Within DFT-r2SCAN, tetragonal Ti2NbMn3 (P4/mmm, No. 123) (uniaxially strained by -2.25% along [001]) (remark: doubtful: two programs disagree under PBEsol) is found to have a refractive index at 589 nm of 5.056 and an extinction coefficient at 589 nm of 3.221.
Within MS-PBEl, Hf3Ir2PdGaAl2 (Amm2) (remark: doubtful: the k-mesh, or the interpolation on it, may be too coarse) is found to have a refractive index at 589 nm of 3.637.
Within DFT-PBEsol, cubic PdPt3Ge8 (Pm-3m, No. 221) (lattice parameters set to PdPt3Sn8 values) (remark: doubtful) is found to have a refractive index at 589 nm of 1.750 and a refractive index at 193 nm of 1.007.
cubic CoPdAs (F-43m, No. 216) was studied in DFT-PBEsol (remark: doubtful: two programs disagree under PBEsol), where its refractive index at 589 nm equals 2.658 and its refractive index at 193 nm equals 2.134.